Simulation summary

At the optB88-vdW level, As substituting for P in La3Rh9P2 (P-3m1) (1 in 4) shows a DOS near EF (about ±0.4 eV) of 0.631 states/eV per atom.
According to SCAN+rVV10, a (101) slab of MnFe2Ni3 (P4/mmm) (thickness t = 4.8 Å) has a DOS near EF (about ±0.2 eV) of 0.644 states/eV per atom, a spin polarization around the Fermi energy of -49.82 % and a max. atomic spin moment ms of 3.860 μ_B.
According to r2SCAN meta-GGA, ordered CsRu2As0.5P1.5 (Amm2) has a V/N of 23.4 Å³/atom.
According to rVV10, a tungsten substitutional on tantalum in tantalum(IV) sulfide (R-3m) (on 1 of 8 sublattice sites) has a substitutional energy of 1.66 eV.
At the PET-OMat-S (machine-learned potential) level, a (100) slab of perovskite samarium scandate (thickness t = 8.6 Å) shows a surface energy of 1.15 J m-2.
According to BEEF-vdW, the (110) surface of TiW (Cmme) (6.4 Å film) has a work function of 3.99 eV.
According to r²SCAN+SOC, an arsenic substitutional on sulfur (next to 2 Mo and 1 V) in a sheet of MoVS4 (on 1 of 24 sublattice sites) has a work function of 6.06 eV.
At the r2SCAN meta-GGA level, a neutral yttrium monovacancy (7-fold site) in Y4Ir4Ga (C2/m) (supercell of 27 atoms) shows a mean radial displacement of the defect's first coordination shell (positive outward) of 0.104 angstrom and a max. displacement of host atoms of 0.305 angstrom.
According to optB86b-vdW, a neutral palladium antisite on the nickel site (6-fold site) in PdNi5Se8 (I-4m2) (supercell of 28 atoms) has a DOS near EF (about ±0.4 eV) of 0.604 states/eV per atom.
At the N12 level, ordered Zr2Al0.75In0.25 (Imm2) shows a V/N of 20.7 Å³/atom.
According to r²SCAN+rVV10, a (11-20) slab of BaCoF6 (R-3m) (thickness t = 3.6 Å) has an electron affinity of 7.48 eV.
According to r²SCAN+D3(BJ), a 2D form of V2SnPt2Se10 (Cm) (number of layers: 2) has a max. atomic spin moment ms of 1.473 μ_B.